Sr₂PdCuGa₄ (100) (space group Amm2, orthorhombic), outermost layer Ga, subsurface SrCu by r²SCAN → work function 3.73 eV
ErFe₄Al₈ (100) (space group I4/mmm, tetragonal), outermost layer Al, subsurface Al and 4 Fe by r²SCAN → work function 4.36 eV
Pt₅P₂ (001) (space group C2/c, monoclinic), outermost layer Pt, subsurface Pt and P by r²SCAN → work function 4.84 eV
LaNi₄Rh (010) (space group Cmmm, orthorhombic), outermost layer LaRh, subsurface Ni by r²SCAN → work function 3.29 eV
Sr₂IrPd₃Sn₄ (101) (space group P4̄m2, tetragonal), outermost layer 2 Sr, subsurface IrSn by r²SCAN → work function 2.29 eV
LaFe₁₂B₆ (101̄1) (space group R3̄m, rhombohedral), outermost layer La, subsurface 2 Fe by r²SCAN → work function 2.59 eV
LaPd₆Ga₄ (0001) (space group P6̄m2, hexagonal), outermost layer LaPd₃Ga, subsurface Pd₃Ga₃ by r²SCAN → work function 3.54 eV
Y₃Au₂In (103) (space group P4/mmm, tetragonal), outermost layer Y, subsurface YAu₂In by r²SCAN → work function 3.57 eV
Hf₆C₅N (131) (space group C2/m, monoclinic), outermost layer Hf₆C₅N, subsurface Hf₆C₅N by r²SCAN → work function 3.54 eV
MoB3 (space group R-3m), (0001) surface, ending in Mo over 3 B by r²SCAN → work function 3.91 eV
YVOSe2 (space group C2/m), (001) surface, ending in half a plane of V over Se by r²SCAN → work function 5.36 eV
Ca₂Ni₁₂P₇ (112̄0) (space group P6̄, hexagonal), outermost layer Ni, subsurface CaP (out of Ca₂P), Ni and NiP by r²SCAN → work function 3.89 eV
Mn₃Co₂₀B₆ (111) (space group Fm3̄m, cubic), outermost layer MnCo₆, subsurface Co by r²SCAN → work function 4.67 eV
Sr2Mg17 (space group P63/mmc), (10-11) surface, ending in 2 Mg (out of 3 Mg) over Sr by r²SCAN → work function 3.39 eV
MgNiIr (space group Imma), (101) surface, ending in half a plane of Ni over Mg by r²SCAN → work function 3.28 eV
LaRh₂Bi₂ (001) (space group P2₁/m, monoclinic), outermost layer Rh, subsurface 2 Bi by r²SCAN → work function 4.35 eV
Ca₁₀Pt₇Si₃ (0001) (space group P6₃/mcm, hexagonal), outermost layer 3 Pt, subsurface 3 Ca by r²SCAN → work function 3.20 eV
Cs₂TaCl₆ (111) (space group Fm3̄m, cubic), outermost layer Cs, subsurface 3 Cl by r2SCAN+rVV10 → work function 3.68 eV
Y₃Ag₂Al₇ (101̄1) (space group R3̄m, rhombohedral), outermost layer half a plane of Y, subsurface Al by r²SCAN → work function 3.32 eV
NbP (space group I41md), (101) surface, ending in P over Nb by r²SCAN → work function 5.01 eV
Co₅PtS₈ (111) (space group F4̄3m, cubic), outermost layer half a plane of Co, subsurface Co and 3 S by r²SCAN → work function 4.84 eV
Cd2Sn2Sb3As (space group C2), (110) surface, ending in Cd over As by r2SCAN+rVV10 → work function 4.83 eV
WC-type MoN (101̄0), outermost layer Mo, subsurface N by r²SCAN → work function 4.66 eV; vs observed: MoN (phase not stated): work function 5.33 eV (capacitor top electrode material)
MnNi₅ (131) (space group Cmmm, orthorhombic), outermost layer MnNi₅, subsurface MnNi₅ by r²SCAN → work function 4.77 eV
YPd₃S₄ (110) (space group Pm3̄n, cubic), outermost layer half a plane of Pd, subsurface YS₂ by r²SCAN → work function 4.20 eV
CsUZrTe₅ (001) (space group Pmma, orthorhombic), outermost layer U, subsurface 4 Te by r2SCAN+rVV10 → work function 4.40 eV
Fe₅Ni₇ (001) (space group C2/m, monoclinic), outermost layer FeNi₂, subsurface FeNi₂ and FeNi₂ by r²SCAN → work function 4.68 eV
HoAgPb (101̄2) (space group P6₃mc, hexagonal), outermost layer half a plane of Ag, subsurface Pb by r²SCAN → work function 3.67 eV
ZnWN2 (space group P63mc), (0001) surface, ending in Zn over N by r²SCAN → work function 4.81 eV
TiPt₅Ga (100) (space group P4/mmm, tetragonal), outermost layer Pt₃Ga, subsurface TiPt₂ by r²SCAN → work function 5.12 eV
BaCu₈P₄ (001) (space group I4/m, tetragonal), outermost layer BaCu₈P₄, subsurface BaCu₈P₄ by r²SCAN → work function 4.33 eV
Sc₅ZrZn₄ (001) (space group P4/mmm, tetragonal), outermost layer Sc, subsurface Zn, Sc, Zn and Sc by r²SCAN → work function 3.28 eV